DFT results

DFT-LDA run on beta-K2SO4-type Ba2O4Si, B_Si center, substitution level 1/4 finished: total magnetic moment per cell = 1 Bohr magnetons, largest local spin magnetic moment μ_spin = 0.286 Bohr magnetons
rSCAN run on O5PdTe2 (No. 15), neutral O_i center, vs. pure elements, 32 atoms/cell (remark: doubtful: it includes the strain energy of another functional's geometry) finished: E_form = 0.82 eV
HSE run on AgAl (No. 129), (100) slab, d_slab = 5.7 Å finished: D(E) averaged from about 0.2 eV below to about 0.2 eV above EF = 0.338 states/eV per atom
r2SCAN+D3(BJ)-ATM run on Ba4Sc2TaSnO12 (I4/mmm) finished: ΔHf = -3.17 eV/atom
HSE run on SnTi12Zn3 (No. 229) (remark: doubtful: it includes the strain energy of another functional's geometry) finished: ΔHf = -0.10 eV/atom
r²SCAN run on Cu2P2Sn (No. 164), (11-20) slab, d_slab = 3.8 Å finished: surface energy = 0.61 J m⁻²
r²SCAN run on Au2Bi2K3Na (No. 6), Zn_Au center, substitution level 1/8 (remark: doubtful: the result may have an error that comes from the set-up or the analysis) finished: average nearest-neighbor distance at the 2-coordinate dopant site = 2.627 Å
GGA-PBEsol run on Heusler MnPd2Sn, (110) slab, d_slab = 4.5 Å finished: work function = 4.40 eV
GGA-PBEsol run on GaK2LiP2 (No. 72) finished: bulk modulus = 29 GPa
MS1 run on CHfNNb (No. 156), (11-20) slab, d_slab = 7.8 Å (remark: doubtful: it includes the strain energy of another functional's geometry) finished: surface energy = 2.94 J m⁻²
GGA-PBEsol run on Au4LaMgZn2 (No. 166), (10-10) slab, d_slab = 5.1 Å finished: surface energy = 0.98 J m⁻²
r²SCAN run on Ta2WGe6 (C222) finished: D(E) averaged from about 0.4 eV below to about 0.4 eV above EF = 0.295 states/eV per atom
vdW-DF3-opt2 run on FO3SeY (No. 14), (001) slab, d_slab = 7.0 Å finished: ionization potential (IP) = 6.77 eV
TASK run on S4ScY4 (No. 87), (110) slab, d_slab = 11.9 Å finished: work function = 1.84 eV
SevenNet-l3i5 (machine-learned potential) run on V2Cr3MoMn6 (I4mm) finished: polycrystalline shear modulus in the Voigt-Reuss-Hill approximation = 79.86 GPa, VRH Young's modulus = 219.0 GPa, highest zone-center phonon frequency of the computed cell = 323.4 cm⁻¹, energy of mixing ΔE_mix (reference states: VCr2Mn3 and VMo2Mn3, both in space group P4/mmm) = -40.98 meV/atom, Poisson's ratio from the Hill-averaged bulk and shear moduli = 0.371, longitudinal wave velocity of the polycrystalline aggregate = 7.008 km s⁻¹
HISS+SOC run on AlTa3 (No. 63), (010) slab, d_slab = 4.7 Å finished: work function = 4.59 eV